Calculated properties

Compound	System	Theory	Remark	Harmonic wavenumber of the lowest mode in the band [1/cm]	Position of the band's highest-lying mode in the harmonic approximation [1/cm]	Vibrational wavenumber (harmonic, probing field normal to the surface) [1/cm]	Harmonic frequency ω as probed by a surface-parallel IR field [1/cm]
amorphous SiO<sub>2</sub> surface carrying 4.1 × 10¹⁴ OH/cm²	band of the Si-O stretch of OH bonded to Si (mixed with the motion of the slab's own bonds; 4 modes per cell) at the reacting site before the step O-H* + SiMe3(OMe) → O-SiMe2(OMe)* + CH4, 1.5 nm² surface cell	r2SCAN+rVV10	such values missed their lab check in r2SCAN+rVV10; one small patch, and a learned potential made the glass	947	987	978	969